{"compound": "monoclinic HfO2", "system": "tin on the hafnium site next to strontium on the hafnium site, charge -1, spin 1/2, about C1 symmetry, nucleus: Hf with 7 O at 1.98 to 2.33 Å, 2.19 Å from the atom with the most spin", "method": "r2SCAN on HSE06 geometries", "remark": "this charge is never the stable one; the isotropic part lacks core polarization", "¹⁷⁷Hf Fermi contact hyperfine interaction [MHz]": -20.3, "dipolar ¹⁷⁷Hf hyperfine coupling constant T (A∥ = a_iso + 2T) [MHz]": -0.81}
{"compound": "tetragonal HfSiO4", "space_group": "I41/amd, no. 141", "system": "silicon antisite on the hafnium site next to yttrium on the hafnium site, charge 0, spin 1/2, about Cs symmetry, nucleus: Hf with 8 O at 2.11 to 2.29 Å, 4.64 Å from the atom with the most spin", "method": "DD-PBE0 on HSE06 geometries", "remark": "a lower, rearranged state exists; the isotropic part lacks core polarization", "¹⁷⁷Hf Fermi contact hyperfine interaction [MHz]": -1.24, "dipolar ¹⁷⁷Hf hyperfine coupling constant T (A∥ = a_iso + 2T) [MHz]": -0.04}